Calculated properties

r²SCAN gives CsScMo2O8 (P-3m1) (+1% uniaxial strain along [1-100], other dimensions held) (remark: doubtful) a hole effective mass (harmonic mean over directions) of 3.563 m0. vdW-DF-cx predicts that InGaS2 (R3m) has a hole effective mass (harmonic mean over directions) of 0.283 m0, a G_VRH of 19.30 GPa, a Young's modulus (Voigt–Reuss–Hill average) of 48.27 GPa, an elastic stiffness coefficient c11 of 87.46 GPa and an elastic stiffness coefficient c12 of 26.44 GPa. GGA-PBEsol predicts that Y3TaO7 (Cmcm) (at 16 GPa) has a hole effective mass (harmonic mean over directions) of 1.868 m0. rev-vdW-DF2 predicts that InBN2 (Pmmn) has a hole effective mass (harmonic mean over directions) of 0.301 m0. PBE+D3(BJ) gives Mo4SSe7 (Pm) (+2.4% uniaxial strain along [100], other dimensions held) a hole effective mass (harmonic mean over directions) of 0.846 m0, a strain energy Es of 5.899 meV/atom and a tension-positive uniaxial stress of 4.208 GPa. GGA-PBEsol predicts that double perovskite MgLa2TiO6 (+0.8% uniaxial strain along [100]) (remark: doubtful) has a hole effective mass (harmonic mean over directions) of 1.129 m0. GGA-PBE gives Cd6SeSTe4 (P3) a hole effective mass (harmonic mean over directions) of 0.163 m0. r2SCAN+D4 gives a sheet of InBiSb4Se6Te3 (+1.2% biaxial strain in its plane) a hole effective mass (harmonic mean over directions) of 0.576 m0. r²SCAN predicts that MgGe3O7 (C2) has a hole effective mass (harmonic mean over directions) of 3.944 m0. rev-vdW-DF2 predicts that HfPtS4 (P2/m) (-2.4% biaxial strain in the (100) plane) has a hole effective mass (harmonic mean over directions) of 0.591 m0, a strain energy Es of 11.34 meV/atom and an average in-plane stress (tensile positive) of -3.726 GPa. GGA-PBE predicts that BiSbAs2O10 (P-1) (+2% biaxial strain in the (100) plane, other dimensions held) has a hole effective mass (harmonic mean over directions) of 2.738 m0, a strain energy Es of 4.630 meV/atom and an average in-plane stress (tensile positive) of 2.770 GPa. GGA-PBE gives ZrTi2SnO8 (Imm2) a hole effective mass (harmonic mean over directions) of 2.107 m0. GGA-PBE gives a sheet of ZrSnS4 (-1% uniaxial strain in its plane, at right angles to a shortest lattice vector) a hole effective mass (harmonic mean over directions) of 0.347 m0, a strain energy Es of 0.729 meV/atom and a uniaxial stress (tension positive) of -0.549 N/m. PBE+D3(BJ) predicts that ZnSnO2 (P4mm) (remark: doubtful) has a hole effective mass (harmonic mean over directions) of 1.165 m0. MS2 gives VTaO4 (P-4m2) a hole effective mass (harmonic mean over directions) of 2.917 m0 and a largest single-site spin moment (m_max) of 1.841 μB. GLLB-SC predicts that a 2D sheet of Cu2WS2Se2 (+1.6% biaxial strain in its plane) has a hole effective mass (harmonic mean over directions) of 0.530 m0. DFT-LDA predicts that In2AlGaO6 (R3) has a hole effective mass (harmonic mean over directions) of 1.673 m0. GGA-PBEsol gives Ba2TiZrO6 (P4/mmm) (+1% uniaxial strain along [100]) (remark: doubtful) a hole effective mass (harmonic mean over directions) of 1.281 m0. revPBE gives BiAlO3 (R3m) (+1.5% biaxial strain in the (0001) plane) a hole effective mass (harmonic mean over directions) of 1.402 m0. PBE+D3 predicts that InAlN2 (Cm) (+3.6% uniaxial strain along [010], other dimensions held) has a hole effective mass (harmonic mean over directions) of 0.420 m0. GGA-PBE predicts that K2TaAsO6 (Fm-3m) (remark: doubtful) has a hole effective mass (harmonic mean over directions) of 1.396 m0. LAK gives Cd4Zn2SSe5 (P3m1) (-1.5% biaxial strain in the (0001) plane, other dimensions held) a hole effective mass (harmonic mean over directions) of 0.438 m0. Experimentally, Se (P3121) has a hole mass of 1.4 m_e (trigonal, density-of-states). WC gives t-Se a hole effective mass (harmonic mean over directions) of 0.453 m0. r²SCAN predicts that beta-NaS (P63/mmc) (at 4 GPa) (remark: doubtful) has a hole effective mass (harmonic mean over directions) of 0.949 m0. GGA-PBE predicts that Y2O3 (P21/m) (-0.75% biaxial strain in the (010) plane) has a hole effective mass (harmonic mean over directions) of 1.189 m0. GGA-PBEsol predicts that ScAl3N4 (Cm) (remark: doubtful) has a hole effective mass (harmonic mean over directions) of 1.771 m0. r²SCAN predicts that YLuTa2O8 (C2) (+3% uniaxial strain along [010], other dimensions held) has a hole effective mass (harmonic mean over directions) of 1.843 m0, a strain energy Es of 7.264 meV/atom and a tension-positive uniaxial stress of 6.712 GPa. GGA-PBE predicts that a sheet of Sb2Se2Te (+2.25% uniaxial strain in its plane, at right angles to a shortest lattice vector) has a hole effective mass (harmonic mean over directions) of 0.758 m0, a strain energy Es of 2.567 meV/atom and a uniaxial stress (tension positive) of 1.254 N/m. GGA-PBEsol predicts that cubic perovskite PbSnO3 (Pm-3m) (remark: doubtful) has a hole effective mass (harmonic mean over directions) of 1.458 m0. GGA-PBE predicts that AuCu3OS (R3m) (remark: doubtful) has a hole effective mass (harmonic mean over directions) of 0.496 m0, a ν (Hill average) of 0.474, a speed of sound (longitudinal, polycrystalline) of 3.630 km/s, a transverse sound velocity vt of the polycrystalline aggregate of 0.799 km/s and a θD^el of 104.5 K. GGA-PBEsol gives β-Ge3N4 (remark: doubtful) a hole effective mass (harmonic mean over directions) of 5.438 m0. GGA-PBE gives YInSiGeO7 (P1) (remark: doubtful) a hole effective mass (harmonic mean over directions) of 2.070 m0.